Task: estimate the r2SCAN+rVV10 with HSE06 band edges result for monoclinic Ni3Sn4 (100) on orthorhombic Sb2S3 (101) (remark: this method failed a lab check: a barrier's change between two metals on one substrate).
Answer: electron barrier 0.861 eV and hole barrier 0.924 eV

Task: estimate the r2SCAN+rVV10 with HSE06 band edges result for Pmmn Cu3Sn(021) on F-43m SiC(110) (remark: this method failed a lab check: a barrier's change between two metals on one substrate).
Answer: electron barrier 0.672 eV and hole barrier 1.55 eV

Task: estimate the r2SCAN+rVV10 with HSE06 band edges result for trigonal Ta2C (01-11) on cubic CaO (100), lattice match 2 (remark: this method failed a lab check: a barrier's change between two metals on one substrate).
Answer: electron barrier 1.76 eV and hole barrier 3.55 eV

Q: What does r2SCAN+rVV10 with HSE06 band edges give for the V (110)/ZrO2 (101) (tetragonal zirconia structure) interface?
A: The electron barrier is 1.38 eV.

Task: estimate the r2SCAN+rVV10 with HSE06 band edges result for hexagonal FeSn (0001) on TiO2 (101) (P4_2/mnm), lattice match 2 (remark: this method failed a lab check: a barrier's change between two metals on one substrate).
Answer: electron barrier 0.437 eV and hole barrier 2.94 eV

Q: What does r2SCAN+rVV10 with HSE06 band edges give for tetragonal TaO2 (100) on hexagonal GaN (11-20) (remark: this method failed a lab check: a barrier's change between two metals on one substrate)?
A: The electron barrier is 0.323 eV and the hole barrier is 2.88 eV.

Q: What does r2SCAN+rVV10 with HSE06 band edges give for hexagonal Sr (10-11) on cubic CaO (100) (remark: this method failed a lab check: a barrier's change between two metals on one substrate)?
A: The electron barrier is 0.905 eV and the hole barrier is 4.41 eV.

Task: estimate the r2SCAN+rVV10 with HSE06 band edges result for Fm-3m Au(100) on Fm-3m CaS(100) (remark: this method failed a lab check: a barrier's change between two metals on one substrate).
Answer: electron barrier 1.46 eV and hole barrier 1.94 eV

Task: estimate the r2SCAN+rVV10 with HSE06 band edges result for hexagonal Co (0001) on cubic CdF2 (111) (remark: this method failed a lab check: a barrier's change between two metals on one substrate).
Answer: electron barrier 0.587 eV and hole barrier 4.64 eV

Q: What does r2SCAN+rVV10 with HSE06 band edges give for Fm-3m Al(100) on Fm-3m NiO(100) (remark: this method failed a lab check: a barrier's change between two metals on one substrate)?
A: The electron barrier is 1.96 eV and the hole barrier is 2.67 eV.

Task: estimate the r2SCAN+rVV10 with HSE06 band edges result for cubic NiAl (110) on hexagonal AlN (10-10) (remark: this method failed a lab check: a barrier's change between two metals on one substrate).
Answer: electron barrier 2.91 eV and hole barrier 2.74 eV

Task: estimate the r2SCAN+rVV10 with HSE06 band edges result for a Ta2Se contact to PtSe2 monolayer (remark: this method failed a lab check: a barrier's change between two contacts, against spectra).
Answer: electron barrier 0.407 eV and hole barrier 1.33 eV

Task: estimate the r2SCAN with HSE06 band edges result for GaP (110) with a Zr5Si3 overlayer (remark: this method failed a lab check: a barrier's change between two contacts on one III–V crystal; this method failed a lab check: a barrier's change between two nitrides or other such compounds on Si or Ge).
Answer: electron barrier 1.08 eV and hole barrier 1.15 eV

Q: What does r2SCAN with HSE06 band edges give for Si (111) with a BaGe overlayer?
A: The electron barrier is 0.693 eV and the hole barrier is 0.426 eV.

Task: estimate the r2SCAN+rVV10 with HSE06 band edges result for P4/mmm FePt(001) on Imma Zn2SnO4(001) [spinel (100)] (remark: this method failed a lab check: a barrier's change between two metals on one substrate).
Answer: electron barrier -0.220 eV and hole barrier 3.04 eV

Task: estimate the r2SCAN+rVV10 with HSE06 band edges result for Fm-3m TiC(100) on Fm-3m MgO(100) (remark: this method failed a lab check: a barrier's change between two metals on one substrate).
Answer: electron barrier 3.27 eV and hole barrier 3.43 eV

Q: What does r2SCAN with hybrid band edges give for an amorphous Al0.6La0.4O0.91N0.39 gate dielectric on 4H-SiC (remark: a learned potential made the glass; this method failed a lab check: barrier for electrons)?
A: The electron barrier is 0.525 eV.

Q: What does r2SCAN with HSE06 band edges give for CdSe (000-1) with a Sb overlayer (remark: this method failed a lab check: a barrier's change between two contacts on one III–V crystal; this method failed a lab check: a barrier's change between two nitrides or other such compounds on Si or Ge)?
A: The electron barrier is 0.905 eV and the hole barrier is 0.509 eV.

Task: estimate the r2SCAN+rVV10 with HSE06 band edges result for P63/mmc ZrNi3(10-10) on P63/m Si3N4(10-10) (remark: this method failed a lab check: a barrier's change between two metals on one substrate).
Answer: electron barrier 3.60 eV and hole barrier 2.19 eV

Task: estimate the r2SCAN+rVV10 with HSE06 band edges result for the Cr (110)/CaZrO3 (001) (orthorhombic perovskite structure) interface.
Answer: electron barrier 0.901 eV

Task: estimate the r2SCAN+rVV10 with HSE06 band edges result for trigonal HfTe2 (0001) on cubic BaTe (100) (remark: this method failed a lab check: a barrier's change between two metals on one substrate).
Answer: electron barrier 1.90 eV and hole barrier 0.141 eV

Q: What does r2SCAN+rVV10 with HSE06 band edges give for hexagonal TaB2 (10-12) on cubic CdF2 (111), lattice match 3 (remark: this method failed a lab check: a barrier's change between two metals on one substrate)?
A: The electron barrier is 0.0452 eV and the hole barrier is 5.18 eV.

Q: What does r2SCAN+rVV10 with HSE06 band edges give for P63/mmc Ru(10-11) on Fm-3m LiCl(100) (remark: this method failed a lab check: a barrier's change between two metals on one substrate)?
A: The electron barrier is 3.85 eV and the hole barrier is 4.04 eV.

Q: What does r2SCAN+rVV10 with HSE06 band edges give for Pm-3m SmRh(111) on F-43m AlSb(111)B, fit 2 (remark: this method failed a lab check: a barrier's change between two metals on one substrate; 4f levels left out)?
A: The electron barrier is 0.981 eV and the hole barrier is 0.573 eV.